First-principles data

We ran r²SCAN+rVV10 on non-polar orthorhombic (Pbcn) HfO2 with Cr on 12.5% of the cation sites and compensating vacancies on 3.12% of the O sites (stress-free, one quasi-random Hf28Cr4O62 cell) (remark: not checked against measurements) and found that its shortest cell edge in the pseudocubic setting is 4.894 angstrom, its middle pseudocubic lattice parameter is 5.176 angstrom and its longest pseudocubic lattice parameter is 5.625 angstrom. We ran rev-vdW-DF2 on the TS for inward diffusion of S at Si-terminated ZrSi₂(021) (axes c < a < b, 1.6 S atoms/nm², between its most stable site on the surface and that up to 2.58 Å deep) and found that its S z-coordinate relative to the top atoms of the clean slab (positive towards vacuum) is -2.26 angstrom, its distance from the sulfur atom to its nearest silicon neighbor is 2.17 angstrom, its distance from the sulfur atom to its nearest zirconium neighbor is 2.45 angstrom and its Bader charge of the sulfur atom is -1.37 e. We ran r²SCAN on HSE06 geometries on a palladium dopant on a zinc site (Pd_Zn) in O1 Zn1 (charge -1, spin 1/2, about Cs symmetry, nucleus: Zn with 4 O at 1.97 to 1.98 Å, 5.05 Å from the atom with the most spin) and found that its ⁶⁷Zn quadrupolar coupling constant CQ is 1.34 MHz and its N↑ − N↓ in the atom's Voronoi cell is 0.003 electrons. When aqueous complex formation ([Hf(OH)₂(H₂O)₆]^2+ + C₂H₄O₃ = [Hf(C₂H₂O₃)(H₂O)₆]^2+ + 2 H₂O) (ligand, in any protonation state: glycolate) is calculated with r²SCAN-D4/SMD//B3LYP-D4 with 12 explicit outer waters (remark: not checked against measurements, and ωB97M-V/SMD's mean absolute error on binding constants is 2.5 log units), the log K at 25 °C is 7.2. When a Ga atom (bonded to 4 O; 2.40 Å from the defect) at interstitial H (charge +1; as a hydroxyl; nearest metals Ga at 2.4 Å, Zn at 2.6 Å, Zn at 2.9 Å, Ga at 3.2 Å and Zn at 3.2 Å) in gallium zinc oxide (amorphous, 1 Ga per 1 Zn) is calculated with LAK on r²SCAN geometries (remark: such values missed their lab check; a learned potential made the glass; includes a lasting rearrangement of the glass), the nuclear quadrupole coupling constant C_Q of ⁷¹Ga is -16.2 MHz. When fluorine-terminated rutile GeO₂(110) (terminal F: 5.6 nm⁻², bridging F: 5.6 nm⁻²) after O → 2 F substitution at 1.9 sites/nm² (1.07 nm² cell) is calculated with r²SCAN+rVV10 (remark: a rebuilt layer, which a real surface needn't reach; sensitive to the slab's thickness), the mean QTAIM charge of added fluorine bonded to 2 neighbouring Ge, with at least one such neighbour more than 0.6 Å above it is -0.75 e and the average d(F–Ge) (added F bound to 2 Ge, one or more of which sit over 0.6 Å above it) is 1.904 angstrom. We ran HSE06-D3(BJ)//r²SCAN+rVV10 with a ωB97M-V cluster correction on the etch step (*O)SiF3 + HF(g) + H2O(g) → *OH + H2O(g) + SiF4(g) (HF breaking the last Si-O back bond, with H2O as the proton's relay; once the site has reacted with 2 HF) on α-quartz SiO2(10-10) with 7.6 vicinal silanols per nm² (1.31 nm² cell) (remark: not checked against measurements) and found that its E(slab with both reactants co-adsorbed) − E(slab) − ΣE(isolated molecules) is -1.20 eV, its energy of reaction for infinitely separated reactants and products is -0.15 eV, its energy of reaction from infinitely separated reactants to surface-bound products prior to desorption is -0.72 eV and its ΔE for desorbing both volatile reaction products is 0.57 eV. When an Al atom (bonded to 3 C, and to F of the surface) of intact adsorbed AlEt3 on Si(100)-(2×1) with two F atoms per dimer, one at each end (coverage 0.85 per nm²) is calculated with r²SCAN ΔSCF on r²SCAN+rVV10 geometries (remark: its lab check passed, but had no case like this; its calibration, in a metal, may not carry over; at best metastable, as a reacted form is lower), the Al 2p3/2 core-level binding energy (CLBE, from the surface's pre-adsorption vacuum level, aligned to one measured peak) is 77.78 eV. When a free-standing (110) film of 6 cation layers cut from rutile (P42/mnm) SnO2 (2×1 cell, bare) is calculated with r²SCAN on r²SCAN+rVV10 geometries (remark: not checked against measurements), the E_surf (mean of both faces) is 1.3 J/m2, the relative energy with respect to the bulk rutile phase (P42/mnm) is 296.4 meV per cation and the magnitude of the vacuum-level offset between the two faces is 0.00 eV. We ran r²SCAN ΔSCF on a hydroxyl's O at interstitial H (charge +1) in amorphous phase of In-Ga-Zn-O with 1:1:2 cation stoichiometry (remark: a learned potential made the glass; without the cell's charged background, about 0.2 eV higher per unit of positive charge; some sites include a lasting rearrangement of the glass) and found that its mean O 1s core-level binding-energy shift over the 3 sites bonded to 1 In, 1 Ga and 1 Zn (relative to the O mean in the defect-free film) is 1.89 eV, its chemical shift of the O 1s binding energy with respect to its average in the defect-free film, averaged over the 9 O atoms bound to 1 In and 2 Zn is 1.51 eV and its O 1s XPS binding-energy shift from the element's average in the defect-free film (mean over the 3 sites 3-fold coordinated by Zn) is 1.46 eV. We ran rev-vdW-DF2 on subsurface interstitial O under the Cu(100) surface (the most weakly bound atom of an adsorbed layer of 5.1 O atoms/nm² (3 per cell), with the others left on the surface, most stable site up to 2.15 Å deep) (remark: this method missed its lab check on pure metals) and found that its relative energy (on-surface oxygen taken as zero) is 1.14 eV. We ran r²SCAN with half a core hole on an O atom (neighbours Ga at 1.91 Å (which has 5 O), Ga at 2.02 Å (4 O), In at 2.32 Å (6 O), In at 2.35 Å (6 O); 1.75 Å from the defect) at an O vacancy (charge +2; the missing O was bonded to 3 Ga; nearest metals Ga at 1.6 Å, Ga at 2.3 Å, Ga at 3.0 Å, Ga at 3.2 Å and Ga at 3.3 Å) in amorphous phase of In-Ga-Zn-O with 1:4:1 cation stoichiometry (1 eV broadening, energy scale calibrated to ZnO's measured peak) (remark: such values missed their lab check; a learned potential made the glass; includes a lasting rearrangement of the glass) and found that its oxygen K-edge XAS onset (0.25 Mb cross-section threshold) is 531.77 eV, its absorption-weighted mean photon energy ⟨E⟩ at the O K edge from 528 to 548 eV is 538.77 eV, its location of the 1st of 4 maxima in the O K-edge absorption cross-section is 533.3 eV, its position of the 2nd of 4 oxygen K-edge absorption peaks is 536.7 eV, its position of the 3rd of 4 oxygen K-edge X-ray absorption peaks is 541.4 eV and its position of the 4th of 4 absorption peaks at the O K edge is 545.0 eV. We ran dielectric-dependent r²SCAN hybrid on r²SCAN geometries on sulfur replacing carbon at the Shockley partial of 90° character in C (space group Fd-3m, no. 227) (Burgers vector 1/6⟨112⟩, line along ⟨110⟩, glide plane (111), core structure: glide set, with the double-period reconstruction, one defect per 10.1 Å of line) (remark: the same calculation in r2SCAN missed its lab check in Si) and found that its defect–dislocation binding energy at midgap EF, q = 0 at the core and q = +1 in the bulk, positive for attraction is 4.24 eV. When one Kr atom in amorphous La2Si2O7 (at one cell's bottleneck, centred 1.75 Å from the nearest atom of the undisturbed glass, closest contact Kr to O 2.71 Å) is calculated with rev-vdW-DF2 on r²SCAN+rVV10 geometries (remark: not checked against measurements; a learned potential made the glass; bonds of the glass change; what the saddle joins is unconfirmed; one of the path's saddles is unconfirmed, so the barrier may be too low; a lower path may be missing), the Ea for permeation (highest transition state on the easiest route through the glass vs. the free gas) is 3.27 eV and the migration energy Em (deepest site to the peak of the lowest-barrier path across the glass) is 2.63 eV. When a Zn atom (bonded to 5 O; 3.99 Å from the defect) at an O vacancy (charge 0; the missing O was bonded to 2 Ga and 1 Zn; nearest metals Ga at 1.5 Å, Ga at 1.5 Å, Zn at 2.0 Å, Ga at 2.9 Å and Zn at 3.5 Å) in amorphous phase of In-Ga-Zn-O with 1:3:2 cation stoichiometry is calculated with LAK on r²SCAN geometries (remark: such values missed their lab check; a learned potential made the glass), the ⁶⁷Zn quadrupolar coupling constant C_Q is 20.9 MHz. When the reactant complex of the gas-phase protolysis Ru(NH2)2Cl2 + NH3 → Ru(NH2)3Cl + HCl (singlet) is calculated with ωB97X-D3(BJ), the entropy difference ΔS vs. free reactants (298 K, 1 bar) is -153.3 J/(mol K) and the net charge of the first reactant fragment from Hirshfeld population analysis is -0.32 e.